formula; system; method; remark; result
clean (0001) facet of Ru; "reaction [C4H10O3P]H* + MoO2Cl2 → [C4H10O3P]MoOCl2(OH)* at a full inhibitor layer of butylphosphonic acid (bound by BuPO3H2 → PC4H10O3* + ½ H2; 5.7 per nm²), simulation cell cross-section 1.57 nm²"; rev-vdW-DF2//r²SCAN+rVV10; "not checked against measurements; an inhibitor lifts off the surface, over an unknown barrier; an unconfirmed saddle; its electronic state is in doubt; the reference layer relaxed to a lower form"; transition-state energy referenced to the reactants at infinite separation 0.45 eV
NH2/NH-terminated amorphous Si3N4 (4.3 NH2/nm², 4.3 NH/nm²); "reaction N-H* + Hf(NMe2)4 → N-Hf(NMe2)3* + HNMe2 (Hf(NMe2)4 = tetrakis(dimethylamido)hafnium) at a full inhibitor layer of HCOOH (bound by HCOOH + NH2* → CHO2* + NH3; 4.3 per nm²), less one molecule per cell,, simulation cell cross-section 1.16 nm²"; r²SCAN+rVV10; "not checked against measurements; an unconfirmed saddle; its edge-sharing tetrahedra may be unusually reactive; one patch of a glass that a learned potential made; the slab has a lower form"; "transition-state energy referenced to the reactants at infinite separation -0.49 eV; activation barrier relative to the adsorbed state 0.64 eV; inhibitor-induced shift in transition-state energy (inhibited minus uninhibited surface, each at its best site) 0.42 eV"
Cu2O(100) with 5.6 bridging OH per nm² (a model of copper's native oxide); "reaction Ru(tmm)(CO)3 → Ru(tmm)(CO)2* + CO (Ru(tmm)(CO)3 = tricarbonyl(trimethylenemethane)ruthenium) at a full inhibitor layer of 3-hexyne (bound by hexyne + H* → C6H11*; 2.8 per nm²), less one molecule per cell,, 1.43 nm² cell"; optB88-vdW//r²SCAN+rVV10; not checked against measurements; "transition-state energy referenced to the reactants at infinite separation 0.97 eV; activation barrier relative to the adsorbed state 1.98 eV; inhibitor-induced shift in transition-state energy (inhibited minus uninhibited surface, each at its best site) 0.30 eV; reaction energy to the adsorbed products, relative to the separated reactants 0.61 eV; reaction energy to the fully separated products, referenced to the separated reactants 1.15 eV"
amorphous SiO2 surface with an OH density of 4.1 nm⁻²; "reaction [C4H10O3P]* + Mo(cht)(CO)3 → [C4H10O3P]Mo(cht)(CO)2* + CO (Mo(cht)(CO)3 = tricarbonyl(cycloheptatriene)molybdenum) at a full inhibitor layer of butylphosphonic acid (bound by BuPO3H2 + OH* → PC4H10O3* + H2O; 3.4 per nm²), simulation cell cross-section 1.45 nm²"; rev-vdW-DF2//r²SCAN+rVV10; "not checked against measurements; a spectator ligand has slipped on or left its metal; an unconfirmed saddle; one patch of a glass that a learned potential made; the slab has a lower form"; "transition-state energy referenced to the reactants at infinite separation 1.24 eV; activation barrier relative to the adsorbed state 1.93 eV"
clean (111) facet of Cu; "reaction Ru(tmm)(CO)3 → Ru(CO)3* + tmm* (Ru(tmm)(CO)3 = tricarbonyl(trimethylenemethane)ruthenium) at a full inhibitor layer of benzenethiol (bound by PhSH → C6H5S* + ½ H2; 5.4 per nm²), simulation cell cross-section 1.48 nm²"; r²SCAN+rVV10; "not checked against measurements; a surface atom is drawn up, over an unknown barrier; from a constrained structure, not a true saddle; its electronic state is in doubt"; "transition-state energy referenced to the reactants at infinite separation 3.45 eV; activation barrier relative to the adsorbed state 3.84 eV; inhibitor-induced shift in transition-state energy (inhibited minus uninhibited surface, each at its best site) 3.99 eV"
clean (110) facet of W; "reaction WOCl4 → WOCl3* + Cl* at a full inhibitor layer of butanethiol (bound by BuSH → C4H9* + S* + ½ H2; 2.7 per nm²), simulation cell cross-section 1.48 nm²"; rev-vdW-DF2//r²SCAN+rVV10; "not checked against measurements; an unconfirmed saddle; the inhibitors move aside, over an unknown barrier; the top may be a constrained point on the way into the layer"; transition-state energy referenced to the reactants at infinite separation -0.74 eV
amorphous HfO2 surface with an OH density of 6.7 nm⁻²; "reaction Hf(NMe2)4 → HfC8H24N4(H)* (in which the surface's O-H bond parts, with what it took from the surface in brackets; Hf(NMe2)4 = tetrakis(dimethylamido)hafnium) at a full inhibitor layer of iodoethane (bound by EtI → C2H5* + I*; 1.7 per nm²), simulation cell cross-section 1.19 nm²"; rev-vdW-DF2//r²SCAN+rVV10; "not checked against measurements; from a constrained structure, not a true saddle; one patch of a glass that a learned potential made; other bonds change too"; "transition-state energy referenced to the reactants at infinite separation -0.90 eV; inhibitor-induced shift in transition-state energy (inhibited minus uninhibited surface, each at its best site) 0.98 eV"
amorphous Al2O3 with 7.2 OH per nm²; "reaction O-[C4H12NSi]* + Mo(NtBu)2(NMe2)2 → O-Mo(NtBu)2(NMe2)* + [C4H12NSi]NMe2 (Mo(NtBu)2(NMe2)2 = bis(tert-butylimido)bis(dimethylamido)molybdenum) at a full inhibitor layer of bis(dimethylamino)dimethylsilane (bound by SiMe2(NMe2)2 + H* → SiC4H12N* + C2H7N; 1.8 per nm²), less one molecule per cell,, 1.11 nm² cell"; r²SCAN+rVV10; "not checked against measurements; an unconfirmed saddle; one patch of a glass that a learned potential made; other bonds change too; the slab has a lower form"; transition-state energy referenced to the reactants at infinite separation 0.35 eV
amorphous organosilica (SiCOH) with a quarter of its siloxane linkages replaced by Si-CH2-Si (represented by Si32C16O48H32); reaction Si-O + NH3 → Si-NH2 + H-O of one molecule with one Si-O bond, local geometry of one site selected for a low transition state: Si–O 1.62 Å, Si–O–Si 135°, 4 O nearest neighbours at the attacked Si, 2 Si at the leaving O; rev-vdW-DF2 on r²SCAN+rVV10 geometries; "barely checked against measurements; the glass is a bond-switching model; probably about 0.2 eV too low, to judge by coupled cluster on molecules"; "energy of the activated complex relative to the free gas and the bare glass 1.11 eV; reaction barrier measured from the molecule's most stable state beside the bond 1.26 eV"
bare C54 TiSi2(001) surface; reaction Mo(NtBu)2(NMe2)2 → Mo(NtBu)(NMe2)2* + NtBu* (Mo(NtBu)2(NMe2)2 = bis(tert-butylimido)bis(dimethylamido)molybdenum), simulation cell cross-section 1.57 nm²; rev-vdW-DF2//r²SCAN+rVV10; "r2SCAN+rVV10 missed its lab check on barriers; a lower path may exist; other bonds change too; the slab has a lower form"; transition-state energy referenced to the reactants at infinite separation -3.19 eV
clean TiN(100); "reaction MoCl5 → MoCl5* (between the inhibitors) at a full inhibitor layer of aniline (bound by aniline → C6H6N* + ½ H2; 4.5 per nm²), simulation cell cross-section 1.78 nm²"; r²SCAN+rVV10; "not checked against measurements; the top may be a constrained point on the way into the layer"; transition-state energy referenced to the reactants at infinite separation -0.02 eV
clean (110) facet of Mo; "reaction Hf(NMe2)4 → C8H23HfN4* + H* (by C-H scission; Hf(NMe2)4 = tetrakis(dimethylamido)hafnium) at a full inhibitor layer of butanethiol (bound by BuSH → C4H9S* + ½ H2; 5.9 per nm²), less one molecule per cell,, simulation cell cross-section 1.54 nm²"; rev-vdW-DF2//r²SCAN+rVV10; "not checked against measurements; a higher saddle may lie on the way; an unconfirmed saddle"; "transition-state energy referenced to the reactants at infinite separation 2.25 eV; activation barrier relative to the adsorbed state 2.76 eV; inhibitor-induced shift in transition-state energy (inhibited minus uninhibited surface, each at its best site) 5.07 eV"
amorphous silicon oxyfluoride (SiOF) whose F atomic fraction is 7% (represented by Si36F8O68); reaction Si-F + NH3 → Si-NH2 + HF of one molecule with one Si-F bond, at one typical bond of length 1.58 Å, where the Si under attack is bound to F at 1.58 Å and three O at 1.60, 1.61 and 1.61 Å, and the departing F to 1 Si; r²SCAN on r²SCAN+rVV10 geometries; "barely checked against measurements; the glass is a bond-switching model; probably about 0.2 eV too low, to judge by coupled cluster on molecules"; "energy of the activated complex relative to the free gas and the bare glass 1.08 eV; reaction barrier measured from the molecule's most stable state beside the bond 1.24 eV"